compound; symmetry; system; theory; remark; result
a-InGaZnO4 (low density, 4.75 g/cc); -; O atom (neighbours Ga at 1.90 Å (which has 4 O), In at 2.13 Å (5 O), In at 2.23 Å (6 O), In at 2.43 Å (6 O)), quenched configuration 8, free of defects, after an energy-lowering rearrangement, broadening width 1 eV, measured ZnO peak used as the energy calibration standard; LAK with a full core hole on r2SCAN geometries; "such values missed their lab check; a learned potential made the glass"; "leading-edge position of the O K-edge XAS at σ_abs = 0.25 Mb 531.85 eV; O K-edge XAS intensity-weighted average energy (IWAE, 528–548 eV) 538.47 eV; O K-edge XANES peak energy (peak 1 of 3) 534.4 eV; E_peak (O K-edge XAS, 2nd of 3 peaks) 540.0 eV; oxygen K-edge NEXAFS peak position (3rd peak out of 3) 546.2 eV"
rock-salt magnesium oxide; -; substitutional Au on the Mg site, charge -1, atom: Mg with 6 O at 1.93 to 2.12 Å, 4.3 Å from the defect; r2SCAN; -; "Mg Bader charge q (ground state) 1.66 e; Mg Bader charge variation ΔQ with respect to the perfect lattice -0.01 e"
alpha-aluminum oxide; No. 167; substitutional Pt on the Al site, charge -1, spin 1, about C3 symmetry, nucleus: Al with 6 O at 1.84 to 2.01 Å, 2.81 Å from the atom with the most spin, mean of 3 alike; DD-PBE0 on HSE06 geometries; the isotropic part lacks core polarization; "a_iso(²⁷Al) -3.08 MHz; b(²⁷Al) = (A∥ − A_iso)/2 0.65 MHz"
dicobalt silicide; No. 62; random distribution of cobalt vacancies, 12.0 per 100 lattice sites, i.e. 18% of the Co sublattice, ferromagnetic initialization; PBEsol; a cell changed shape, which a film might not allow; "typical spacing from one silicon atom to the closest other silicon atom 2.90 Å; typical interatomic distance from silicon to the closest cobalt atom 2.24 Å; typical spacing from one cobalt atom to the closest other cobalt atom 2.42 Å"
reaction Co(acac)3* → Co(acac)2* + acac* on Si-terminated CoSi2(111) precovered with 4.0 Si per nm²; -; 1.49 nm² cell, acac: acetylacetonate; r2SCAN+rVV10//rev-vdW-DF2; "this method puts whole depositions too far uphill; the surface itself rearranges"; reaction energy with each species adsorbed separately -1.40 eV
the gas-phase ligand exchange Pt(CH3)3Cp + SiH3N(CH3)2 → Pt(N(CH3)2)(CH3)2Cp + SiH3CH3; -; -; PBE0-D3(BJ)//ωB97X-D3(BJ); not checked against measurements; enthalpy change of the reaction at 298 K 69.1 kJ/mol
Hf(NH2)F4* + H* → Hf(NH2)F3* + HF* step on the (100) surface of HfN with mixed Hf/N termination; -; -; harmonic transition-state theory on r2SCAN+rVV10//rev-vdW-DF2; "the same calculation in rev-vdW-DF2 missed its lab check on barriers; a much lower path may exist; the path's real top is probably higher; probably too high; only an estimate, as no saddle converged; a reactant or product has no intact minimum"; "200 °C forward rate constant per site at unit coverages, log10(k/s⁻¹) -36.1; 300 °C forward rate constant per site at unit coverages, log10(k/s⁻¹) -27.4; 400 °C forward rate constant per site at unit coverages, log10(k/s⁻¹) -21.3"
single Sn atom adsorbed on Si(111) with a monolayer of Cl (one atop each top-layer Si atom); -; -; HSE06+D3(BJ)//r2SCAN+rVV10; "the same calculation in r2SCAN+rVV10 missed its lab check on metal adatoms; the adatom is metastable, as it's lower once it enters or rearranges the surface; D3's coefficients switch near this geometry"; adsorption energy relative to the free atom (negative = bound) -1.046 eV
monoclinic (P21/c) HfO2 with Sc on 6.25% of the cation sites and H on 3.12% of the anion sites; -; stress-free, one quasi-random Hf30Sc2O62H2 cell; r2SCAN; not checked against measurements; tr(ε∞)/3 4.55
fluorinated m-HfO2(-111) at a coverage of 18.3 F atoms nm⁻²; -; "surface Hf atom (bonded to 3 O and 4 F, and to C of the adsorbate; 2.2 Å below the adsorbate-free surface's top heavy atom) beside intact adsorbed InMe3, surface coverage 0.76 nm⁻²"; HSE06 ΔSCF on r2SCAN+rVV10 geometries; "its lab check passed, but had no case like this; the surface is metastable, as it has a lower form; partly dissociated, with a bond stretched by over 18%; at best metastable, as a reacted form is lower; a bond of the surface opens; less sure for a transition metal in a compound"; hafnium 4f7/2 core-electron binding energy shift (ΔCEBE) from the same level in the substrate 0.45 eV
[Cr(NH2OH)2(H2O)4]³⁺(aq); -; "octahedral, quartet, ligand bound by 2 O on N, protonated at amine N ×2; ligand, in any protonation state: hydroxylamine"; ωB97M-V/SMD//B3LYP-D4 with no outer waters; -; "IAO partial charge of Cr 1.54 e; mean IAO partial charge per coordinated NH2OH 0.34 e; mean q_IAO per H₂O ligand 0.20 e; maximum hydrogen IAO charge 0.452 e; net spin population (α − β) on Cr 2.92"
rutile titanium dioxide; -; substitutional W on the Ti site, charge 0, spin 1, about Cs symmetry, nucleus: Ti with 6 O at 1.99 to 2.06 Å, with the most spin; HSE06; "hardly checked against measurements for such a metal; much of the isotropic part may be the PAW potential's error; the orbital term is left out, and may be large"; "principal titanium-47 hyperfine parameter closest to zero 6.39 MHz; ⁴⁷Ti hyperfine matrix eigenvalue with the second-largest absolute value 11.6 MHz; principal value of A(⁴⁷Ti) with the largest magnitude 30.1 MHz; core correction A1c to the isotropic ⁴⁷Ti HFCC 25.1 MHz"
a single Au adatom on Cu(111) under 1.5% of biaxial compression; -; -; transition-state theory on PBEsol with r2SCAN+rVV10's prefactor; "not checked against measurements; only a scale, as the barrier is under 3 kT"; "adatom hop rate per path along the easy diffusion direction at 25 °C 1.4e+11 s⁻¹; adatom hop rate per path along the easy diffusion direction at 100 °C 2.2e+11 s⁻¹; adatom hop rate per path along the easy diffusion direction at 250 °C 3.5e+11 s⁻¹; adatom hop rate per path along the easy diffusion direction at 400 °C 4.5e+11 s⁻¹"
interstitial fluorine beneath the stepped Rh(211) surface; -; 1.4 F atoms/nm², lowest-energy site within 2.15 Å below the surface; r2SCAN+rVV10 on rescaled rev-vdW-DF2 geometries; "the same calculation in rev-vdW-DF2 missed its lab check on pure metals; the slab may have a lower magnetic state; a host atom moved far off its site"; "energy of absorption per F atom from HF gas, releasing ½ H2 gas (negative for exothermic uptake) 3.56 eV; ΔE vs. F(ads) 4.26 eV"
amorphous In-Ga-Zn-O (In:Ga:Zn = 3:1:1); -; "O atom (bonded to 3 In and 1 Zn; 2.84 Å from the defect) at an O vacancy (charge 0; the missing O was bonded to 2 In and 2 Zn; nearest metals Zn at 1.6 Å, Zn at 1.8 Å, In at 1.8 Å, In at 2.5 Å and Zn at 3.7 Å)"; r2SCAN; "not checked against measurements; a learned potential made the glass; with the core hole its sign may differ"; "O 1s binding energy shift in the initial-state approximation, relative to the O mean in the pristine film -0.03 eV; initial-state O 1s core-level shift (CLS) from the same atom's binding energy in the pristine structure 0.02 eV"
the first intermediate in the aqueous cleavage of the Ti-O bond of Ti(OSiH3)2(OH)-OSiH3 (a cluster model of a silicate of Ti) by F⁻; -; "3 further explicit waters, etchant at 1 mol/L, a path on which the metal first binds the new group; at this point: with the bond whole and a new group other than water on the metal"; ωB97M-V/SMD//B3LYP-D4; -; "Ti(central)–O(leaving) Wiberg index 0.77; IAO charge on the central Ti atom 1.49 e; IAO partial charge of the leaving oxygen atom -0.92 e; Wiberg bond index of the newly formed Ti–F bond 0.62"
T4-type C adatom (directly above a second-layer C) with a dangling bond backed by three Si, near SiO2 on the polar faces of 4H-SiC; -; 0.5 Å into the amorphous SiO2 from interface 1, the Si face, (0001), of 4H-SiC against SiO2, total charge +1, reaction: among the atoms of C-H + H in a bond of the channel, a step that breaks C-H, Si-C and Si-H and forms C-Si and C-H; HISS + transition-state theory with a kT/h prefactor; "one path at one site in one model; a more direct path may be much lower; the same calculation in HSE06 missed its lab check"; "log10 of the forward rate constant (s⁻¹) from the ZPE-corrected barrier at 125 °C -0.9; log10 of the forward rate constant (s⁻¹) from the ZPE-corrected barrier at 400 °C 5.0; log10 k_−1 (k_−1 in s⁻¹, reverse step, ZPE-corrected) at 125 °C -33.6; log10 k_−1 (k_−1 in s⁻¹, reverse step, ZPE-corrected) at 400 °C -14.4"
Al(CH3CH(CH2)CH3)3 adsorbed on Al-terminated RuAl(100) precovered with 11.2 F per nm²; -; supercell area of 1.61 nm²; r2SCAN+rVV10//rev-vdW-DF2; "the same calculation in rev-vdW-DF2 missed its lab check on clean surfaces; the surface itself rearranges; an adsorbed state may be short-lived; only a state on top of the layer, and a chemisorbed one may have been missed; the search may have missed a lower arrangement of the layer"; ΔE_ads (negative for stable adsorption) -1.20 eV
SiO2 on polar-face GaN; -; "O atom (bonded to 2 Si at 1.62 to 1.64 Å with an angle of 128°; 4.0 Å from the defect's centre; 1.4 Å into the amorphous SiO2 from the interface at the N face (000-1) of GaN) at an O vacancy (charge +2; 1.3 Å into the amorphous SiO2 from the interface at the N face (000-1) of GaN) in a stack"; r2SCAN ΔSCF on HSE06 geometries; "atoms' shifts narrowly missed their lab check; one small model of the interface; includes a wider rearrangement of the stack"; XPS binding-energy shift of O 1s from the same atom's defect-free value 1.25 eV
amorphous In-Ga-Zn oxide (In:Ga:Zn = 4:2:3); -; "O atom (bonded to 1 Ga and 3 Zn; 2.71 Å from the defect) at an O vacancy holding one H (charge -1; as H on metal; the missing O was bonded to 2 In and 2 Zn; nearest metals In at 1.7 Å, In at 2.1 Å, Zn at 2.3 Å, Zn at 2.3 Å and In at 3.2 Å)"; r2SCAN; "not checked against measurements; a learned potential made the glass; metals trap two of the electrons, and in HSE06 such forms are almost never as stable as charge +1; without the cell's charged background, about 0.2 eV higher per unit of positive charge; with the core hole its sign may differ"; "O 1s binding energy shift in the initial-state approximation, relative to the O mean in the pristine film 0.31 eV; initial-state O 1s core-level shift (CLS) from the same atom's binding energy in the pristine structure 0.18 eV"
(Mg, Zr) co-doped layered hexagonal GaN with 16.7% Mg and 16.7% Zr on the cation sites, layers held flat; -; in-plane cell vectors of the wurtzite phase's (0001) plane scaled by +2% biaxial strain, one special quasi-random Ga32Mg8Zr8N48 cell; PBEsol; not checked against measurements; energy relative to the wurtzite film 222.7 meV per formula unit
the reaction CH3CH(CH3)OH* → CH3CH(CH2)OH* + H* on Mo(110) precovered with 2.3 (Cp) per nm²; -; 1.75 nm² cell; harmonic transition-state theory on r2SCAN+rVV10//rev-vdW-DF2; "the same calculation in rev-vdW-DF2 missed its lab check on clean surfaces' barriers; any barrier to entering the layer is left out; may be too fast, as any rise to the separated fragments isn't counted"; log10 of the reactive sticking coefficient at 300 °C, neglecting site blocking by the layer -2.0
sinoite (disilicon dinitride oxide); -; vacancy–N defect pair (V_O–N_O), most favourable atomic arrangement for each defect charge; r2SCAN; not checked against measurements; "relaxation volume (charge state -1, electron reservoir at the VBM) -4.4 Å³; relaxation volume ΔV_rel of the -1 charge state, Fermi energy at the conduction band edge -15.0 Å³; biaxial strain coefficient of the formation energy ((001) plane, tensile strain positive) in charge state -1, Fermi energy at the valence-band maximum 110 meV/%; strain derivative of the defect formation energy under uniaxial tension along [100], charge state -1, Fermi level at the VBM 68 meV/%"
bare (100) face of TiN; -; Si atom (bonded to 2 C and 2 Cl, and to N of the surface) of intact adsorbed SiMe2Cl2, surface coverage 0.86 nm⁻²; PBEsol ΔSCF on r2SCAN+rVV10 geometries; "not checked against measurements; partly dissociated, with a bond stretched by over 18%; at best metastable, as a reacted form is lower"; core-level Si 2p3/2 binding-energy shift (relative to Si bonded to 2 C and 2 Cl in gaseous SiMe2Cl2, after adding the adsorbate-free surface's work function) -3.07 eV
an O vacancy near the interface of HfO2/SiO2 on Si0.75Ge0.25(001) strained to Si; -; 2.5 Å into the amorphous SiO2 from interface 1, the upper (001) face of Si0.75Ge0.25 against SiO2, at a site bonded to 2 Si; HISS; "one site in one model; one charge is only metastable; the same calculation in HSE06 missed its lab check"; "energy of the +2/+1 transition level relative to the valence-band edge of Si0.75Ge0.25 -0.11 eV; energy of the +2/0 transition level relative to the valence-band edge of Si0.75Ge0.25 -1.13 eV; energy of the +1/0 transition level relative to the valence-band edge of Si0.75Ge0.25 -2.15 eV"
unpassivated (110) face of rutile-structured GeO2; -; ordered monolayer of the alcohol C12H26O (R-OH → RO* + H*, R = dodecyl, H* on a surface anion), surface density 3.74 molecules per nm², 2 in each cell; rev-vdW-DF2; "not checked against measurements; sensitive to the slab's thickness; protons moved, so the layer isn't quite the equation's product"; "reaction energy per molecule relative to the uncoated surface and gas-phase molecules (negative = favorable) -2.38 eV; monolayer formation energy per unit area from the uncoated surface and the gas (negative if favourable) -8.9 eV/nm²"
MnCl2(10-14); -; reaction Mn* + en(g) → Mn(en)* (en = ethylenediamine) at a top Mn atom (originally bonded to 5 Cl), 1.58 nm² supercell; ωB97M-V//r2SCAN+rVV10; not checked against measurements; reaction energy of the ligand's uptake -1.86 eV
cassiterite (tin dioxide); -; substitutional Pt on the Sn site, atoms exchanged with reservoirs of the pure elements; HSE06; "a hybrid suits this metal reservoir poorly; not checked against measurements"; "formation energy with the Fermi level at midgap 3.66 eV; equilibrium charge state for a mid-gap Fermi level 0.00 e; formation energy at the VBM for charge state +1 2.84 eV; formation energy at the VBM for charge state 0 3.66 eV"
H3PO4 attack on a SnF3-OSn(OH)3 cluster representing SnO2 with Sn–O bond rupture in aqueous medium; -; 1 M etchant, 3 more waters treated explicitly, bond from the metal to the incoming group forms first; ωB97M-V/SMD//B3LYP-D4; "this method missed its lab check; includes the metal's uptake of water; the metal may hold too few waters; forms with a further bridge, which can be much lower, were left out"; "Gibbs energy change ΔG for forming the prereaction complex from the separated reactants at 25 °C -142.6 kJ/mol; relative Gibbs energy ΔG of the intermediate (bond uncleaved, incoming non-water group bound to the metal, 25 °C, separated reactants as zero) -186.5 kJ/mol; relative free energy of the product complex (PC) at 25 °C, with the sum of the isolated reactants set to zero -153.4 kJ/mol"
a-InZnO (In:Zn = 5:1); -; "In atom (bonded to 5 O; 3.56 Å from the defect) at interstitial H (charge -1; as a hydroxyl; nearest metals Zn at 2.5 Å, Zn at 2.6 Å, In at 2.7 Å, In at 2.7 Å and In at 2.8 Å)"; HSE06 on r2SCAN geometries; "such values missed their lab check, which had only other elements; a learned potential made the glass; it may ionize in a larger cell; metals trap two of the electrons, and in HSE06 such forms are almost never as stable as charge +1"; ¹¹⁵In C_Q 141 MHz
a single In adatom at a B step (with a triangular microfacet) of Al(111); -; -; transition-state theory on r2SCAN+rVV10; "this method missed its lab check on barriers; only a scale, as the barrier is under 3 kT"; k_hop,down per path (T = 400 °C) 4.6e+10 s⁻¹
the reaction Ir(cod)(Cp)* + O* → Ir(cyclo[CCH2CH2CHCHCH2CH2CH])(Cp)* + OH* on Ir(100); -; cod: 1,5-cyclooctadiene; harmonic transition-state theory on r2SCAN+rVV10//rev-vdW-DF2; "the same calculation in rev-vdW-DF2 missed its lab check on barriers; an adsorbate's ring lies on the surface, and has nearly left its metal; a lower path, on which other bonds change too, may exist; a much lower path may exist"; log10 of the site-normalized backward rate constant in s⁻¹ at unit coverages, 300 °C -34.8